First-principles data

Within PET-OMat-S+D3(BJ) (machine-learned potential), BiN2F5 (Immm) (-1.5% biaxial strain in the (100) plane) is found to have a strain energy of 0.413 meV/atom and a mean in-plane stress σ_∥ (positive = tensile) of -0.232 GPa. Within MACE-MPA-0 (machine-learned potential), orthorhombic MnCo3Pd (Imm2) (biaxially strained by -2.4% in the (010) plane) is found to have a strain energy of 3.970 meV/atom and a mean in-plane stress σ_∥ (positive = tensile) of -2.612 GPa. Within PET-OMat-S (machine-learned potential), rhombohedral Al6Si5 (R-3c) (uniaxial [0001] strain of +2%, laterally clamped) is found to have a strain energy of 3.793 meV/atom and a uniaxial stress σ (positive in tension) of 3.074 GPa. trigonal InSiTe3 (P-31m) (biaxially strained by -0.5% in the (0001) plane) was studied in SevenNet-l3i5+D3(BJ) (machine-learned potential), where its strain energy equals 0.342 meV/atom and its mean in-plane stress σ_∥ (positive = tensile) equals -0.361 GPa.